When Li2HgSnSe4 in I-42m is calculated with r2SCAN+rVV10, the bulk modulus is 37 GPa.
When RaY2O2 in I4/mmm is calculated with r2SCAN+rVV10, the bulk modulus is 34 GPa.
We ran r2SCAN on Nb2Mn3Co in P63/mmc and found that its bulk modulus is 147 GPa.
We ran r2SCAN+rVV10 on Ba2Ge2Te5 in Pna2_1 and found that its bulk modulus is 30 GPa.